{"formula": "Pd3Zn2O8", "sg": "No. 12", "xc": "GGA-PBEsol", "lowest optical phonon at the zone centre (negative if imaginary) [cm⁻¹]": 115.5}
{"formula": "SrCa2Zn3", "sg": "No. 123", "xc": "GGA-PBEsol", "lowest optical phonon at the zone centre (negative if imaginary) [cm⁻¹]": 73.92}
{"formula": "IrPtTe6", "sg": "No. 148", "xc": "GGA-PBEsol", "lowest optical phonon at the zone centre (negative if imaginary) [cm⁻¹]": 62.48}
{"formula": "In3GaAsSb3", "sg": "No. 160", "xc": "GGA-PBEsol", "lowest optical phonon at the zone centre (negative if imaginary) [cm⁻¹]": 28.43}
{"formula": "CaMgGe", "sg": "No. 129", "xc": "GGA-PBEsol", "lowest optical phonon at the zone centre (negative if imaginary) [cm⁻¹]": 103.6}
{"formula": "WRuNi2", "sg": "I4/mmm", "xc": "MACE-MPA-0 (machine-learned potential)", "lowest optical phonon at the zone centre (negative if imaginary) [cm⁻¹]": 113.4}
{"formula": "CrNi5", "sg": "No. 123", "xc": "MEAM (force field)", "lowest optical phonon at the zone centre (negative if imaginary) [cm⁻¹]": 106.5}
{"formula": "Y2FeGa6", "sg": "No. 225", "xc": "GGA-PBEsol", "lowest optical phonon at the zone centre (negative if imaginary) [cm⁻¹]": 95.36}
{"formula": "PtCu6", "sg": "I4/mmm", "xc": "MEAM (force field)", "remark": "doubtful: it relaxed to a cell whose proportions differ from the given one's by over 8%", "lowest optical phonon at the zone centre (negative if imaginary) [cm⁻¹]": 65.83}
{"formula": "FePt2Zn", "sg": "No. 123", "xc": "SevenNet-0 (machine-learned potential)", "lowest optical phonon at the zone centre (negative if imaginary) [cm⁻¹]": 54.80}
{"formula": "PtV2Te6", "sg": "No. 12", "xc": "rVV10", "lowest optical phonon at the zone centre (negative if imaginary) [cm⁻¹]": 49.17}
{"formula": "TiPtNiZn", "sg": "No. 119", "xc": "GGA-PBEsol", "lowest optical phonon at the zone centre (negative if imaginary) [cm⁻¹]": 142.3}
{"formula": "WRu2", "sg": "No. 141", "xc": "MACE-MPA-0 (machine-learned potential)", "lowest optical phonon at the zone centre (negative if imaginary) [cm⁻¹]": 61.93}
{"formula": "Sr2CaAg6", "sg": "No. 191", "xc": "GGA-PBEsol", "lowest optical phonon at the zone centre (negative if imaginary) [cm⁻¹]": 47.49}
{"formula": "W2S2SeTe", "sg": "No. 8", "xc": "PET-OMat-S+D3(BJ) (machine-learned potential)", "lowest optical phonon at the zone centre (negative if imaginary) [cm⁻¹]": 22.60}
{"formula": "HfCoPt2", "sg": "No. 139", "xc": "GGA-PBEsol", "lowest optical phonon at the zone centre (negative if imaginary) [cm⁻¹]": 108.1}
{"formula": "BaLa2Se3", "sg": "No. 164", "xc": "PET-MAD-S 1.6 (machine-learned potential)", "lowest optical phonon at the zone centre (negative if imaginary) [cm⁻¹]": 71.02}
{"formula": "Ni2Zn2Ge", "sg": "P-3m1", "xc": "GGA-PBEsol", "lowest optical phonon at the zone centre (negative if imaginary) [cm⁻¹]": 122.9}
{"formula": "Zn2WO4", "sg": "No. 15", "xc": "PET-MAD-S 1.6 (machine-learned potential)", "lowest optical phonon at the zone centre (negative if imaginary) [cm⁻¹]": 70.64}
{"formula": "Na2Li2HfO4", "sg": "No. 12", "xc": "SevenNet-l3i5+D3(BJ) (machine-learned potential)", "lowest optical phonon at the zone centre (negative if imaginary) [cm⁻¹]": 143.5}
{"formula": "Ni4Au2Sn7", "sg": "C2/m", "xc": "MACE-MPA-0 (machine-learned potential)", "lowest optical phonon at the zone centre (negative if imaginary) [cm⁻¹]": 46.39}
{"formula": "Sc4Cu2ZnAl", "sg": "No. 166", "xc": "PET-MAD-S 1.6 (machine-learned potential)", "lowest optical phonon at the zone centre (negative if imaginary) [cm⁻¹]": 78.64}
{"formula": "CrSbSe", "sg": "No. 198", "xc": "PET-OMat-S (machine-learned potential)", "lowest optical phonon at the zone centre (negative if imaginary) [cm⁻¹]": 72.30}
{"formula": "Ba3Mg2In7", "sg": "No. 166", "xc": "PET-OMat-S (machine-learned potential)", "lowest optical phonon at the zone centre (negative if imaginary) [cm⁻¹]": 47.12}
{"formula": "Zr3RuRh2", "sg": "No. 164", "xc": "GGA-PBEsol", "lowest optical phonon at the zone centre (negative if imaginary) [cm⁻¹]": 84.24}
{"formula": "Ag3Zn4Al4", "sg": "No. 2", "xc": "GGA-PBEsol", "lowest optical phonon at the zone centre (negative if imaginary) [cm⁻¹]": 62.73}
{"formula": "Zr2Pt3Si4", "sg": "No. 64", "xc": "SevenNet-l3i5 (machine-learned potential)", "lowest optical phonon at the zone centre (negative if imaginary) [cm⁻¹]": 13.92}
{"formula": "TiCoSi", "sg": "No. 11", "xc": "PET-OMat-S (machine-learned potential)", "lowest optical phonon at the zone centre (negative if imaginary) [cm⁻¹]": 114.3}
{"formula": "Hf6MnZn5", "sg": "No. 71", "xc": "GGA-PBEsol", "lowest optical phonon at the zone centre (negative if imaginary) [cm⁻¹]": 50.59}
{"formula": "ordered Hg0.5Zn0.5S", "sg": "No. 26", "xc": "vdW-DF-C09", "lowest optical phonon at the zone centre (negative if imaginary) [cm⁻¹]": 22.21}
{"formula": "Sc5Bi4Te", "sg": "I4/m", "xc": "GGA-PBEsol", "lowest optical phonon at the zone centre (negative if imaginary) [cm⁻¹]": 45.43}
{"formula": "Sc2InSe", "sg": "No. 194", "xc": "PET-OMAD-S (machine-learned potential)", "lowest optical phonon at the zone centre (negative if imaginary) [cm⁻¹]": 62.56}